Simulation summary

compound  symmetry  case  method  remark  result
AsIn₃Te₄Zn  P1  -  r2SCAN+D4  -  atomic volume 32.5 Å³/atom
K2PbSTe  P21/m  -  PBEsol  -  lowest optical phonon frequency at Γ (imaginary shown as negative) 35.32 cm⁻¹; average electronic part of the relative permittivity 5.655; directionally averaged long-wavelength refractive index 2.378
LaMg₃  Pm3̄m  -  LDA  -  D(E) averaged from about 0.2 eV below to about 0.2 eV above EF 1.119 states/eV per atom; average vF 3.160 10⁵ m/s
GeNi₂Y  R3̄m  -  r2SCAN  -  bulk resistivity at room temperature 14.7 μΩ·cm
In₂SiZr  I4/mmm  -  PET-OMat-S (machine-learned potential)  -  atomic volume 20.7 Å³/atom
CsCl-type AuMg  -  (001) in-plane biaxial strain of +0.75%  r2SCAN  -  D(E) averaged from about 0.2 eV below to about 0.2 eV above EF 0.270 states/eV per atom; average vF 14.04 10⁵ m/s; energy difference ΔE with respect to the unstrained lattice 0.252 meV/atom; average in-plane normal stress (+ tensile, − compressive) 0.365 GPa
KGaSn  P63/mmc  -  r2SCAN  doubtful: the gap is so narrow that the bands may be inverted  directional harmonic mean hole mass ⟨1/mh*⟩⁻¹ 0.046 m_e
HgS₃Zn₂  R3m  -  PET-OMat-S+D3(BJ) (machine-learned potential)  -  G_VRH 26.08 GPa; VRH Young's modulus 69.39 GPa; elastic constant C11 99.44 GPa; elastic constant C12 50.32 GPa; elastic constant C13 46.69 GPa; elastic constant C33 130.0 GPa
MgY2Zn  P4/mmm  -  r2SCAN  -  formation energy from the elements -0.26 eV/atom
AsKSr  F4̄3m  -  r2SCAN  -  mass density 3.084 g cm⁻³; mean nearest-neighbor separation 3.279 angstrom; a-axis length 7.573 angstrom; average distance from the As site to its 8 nearest neighbors 3.279 angstrom
ScAlN2  P-4m2  at 1.5 GPa  PBEsol  -  atomic volume 12.2 Å³/atom
Cu₂Ti₃Zn  P4/mmm  -  PBEsol  -  polycrystalline shear wave velocity 2.509 km s⁻¹; Debye temperature derived from elastic moduli 346.4 K
Cu₂RhTa  I4̄m2  -  MACE-MPA-0 (machine-learned potential)  -  G_VRH 70.05 GPa; VRH Young's modulus 188.8 GPa; elastic constant C11 262.1 GPa; elastic constant C12 190.1 GPa; elastic constant C13 170.8 GPa; elastic constant C33 268.7 GPa
BCNa  P6₃/mmc  (0001) in-plane biaxial strain of -1.5%  r2SCAN  without LO-TO splitting  highest phonon wavenumber at q = 0 (without LO–TO splitting) 1140 cm⁻¹
H₄LiNS₄W  I4̄  -  rVV10  -  formation energy from the elements -0.64 eV/atom
As₂GaN₂Sb₃  Cmm2  -  PBEsol  without LO-TO splitting  highest phonon wavenumber at q = 0 (without LO–TO splitting) 540 cm⁻¹